Formula; Symmetry; Case; observed; Theory; Computed Eg [eV]
rock-salt GaN; Fm-3m; +1.5% biaxial strain in the (110) plane; unstrained GaN (2H, P63mc): band gap 3.39 eV (direct); DD-RSH-CAM; 2.1
RaCrS2; #129; -; -; TASK; 0.0